Calculated properties

IInSn<sub>2</sub>Te<sub>2</sub>(130) surface (Cmcm, No. 63) / r²SCAN+rVV10 / surface energy 0.3 J/m2
SrMnO3 (Pm-3m), (211) surface / r2SCAN / surface energy 1.3 J/m2
B<sub>8</sub>Ba<sub>23</sub>O<sub>24</sub>Sb<sub>8</sub>Zn(0001) surface (P3m1, No. 156) / r2SCAN (remark: may be polar) / surface energy 0.6 J/m2
Ta2Be17 (R-3m), (01-11) surface / r2SCAN / surface energy 2.7 J/m2
BCCa<sub>2</sub>N(001) surface (Cmcm, No. 63) / r2SCAN / surface energy 0.8 J/m2
GaInS<sub>3</sub>(10-10) surface (P31c, No. 159) / r²SCAN+rVV10 / surface energy 0.6 J/m2
Ta4FeSiB2 (I4/mcm), (110) surface / r2SCAN / surface energy 3.2 J/m2
Au<sub>4</sub>In<sub>6</sub>K(10-11) surface (P-6m2, No. 187) / r2SCAN / surface energy 0.6 J/m2
Bi<sub>7</sub>K<sub>3</sub>Na<sub>3</sub>Te<sub>14</sub>(10-11) surface (R-3, No. 148) / r²SCAN+rVV10 / surface energy 0.4 J/m2
Ti3S (P4/nmm), (001) surface / PBEsol / surface energy 0.2 J/m2
OsPRu(100) surface (Pnma, No. 62) / r2SCAN / surface energy 1.5 J/m2
Al<sub>4</sub>C<sub>4</sub>Si(101) surface (Pnnm, No. 58) / r2SCAN / surface energy 1.9 J/m2
Cs (caesium) (Im-3m, No. 229), (111) face / r²SCAN+rVV10 / surface energy 0.1 J/m2
Be<sub>3</sub>HN<sub>2</sub>O<sub>3</sub>Re(001) surface (Pm, No. 6) / r²SCAN+rVV10 / surface energy 0.6 J/m2
w-boron nitride(11-20) surface (P6<sub>3</sub>mc, No. 186) / r2SCAN / surface energy 2.4 J/m2
Cu<sub>3</sub>Sb<sub>2</sub>Te<sub>3</sub>(401) surface (Pmmn, No. 59) / r2SCAN / surface energy 0.4 J/m2
Pt<sub>5</sub>Sb<sub>3</sub>(010) surface (Pbam, No. 55) / r2SCAN (remark: perhaps lowered by a distortion) / surface energy 0.5 J/m2
GeSiZr<sub>6</sub>(121) surface (P-4, No. 81) / r2SCAN / surface energy 1.9 J/m2
Co2Al2Ge (P-3m1), (11-20) surface, no spin / r2SCAN / surface energy 1.8 J/m2
Bi<sub>12</sub>Cu<sub>12</sub>EuS<sub>36</sub>Sr<sub>11</sub>(111) surface (Pm, No. 6) / r2SCAN (remark: perhaps lowered by a distortion) / surface energy 0.5 J/m2
MnNdO<sub>6</sub>Ti<sub>2</sub>(100) surface (P4<sub>2</sub>/nmc, No. 137) / r2SCAN / surface energy 1.4 J/m2
CaS<sub>5</sub>Si<sub>2</sub>(010) surface (C2/m, No. 12) / r2SCAN (remark: perhaps lowered by a distortion) / surface energy 0.2 J/m2
Ga<sub>3</sub>Zr(101) surface (I4/mmm, No. 139) / r2SCAN / surface energy 1.3 J/m2
SiW(101) surface (P4/nmm, No. 129) / r2SCAN / surface energy 2.7 J/m2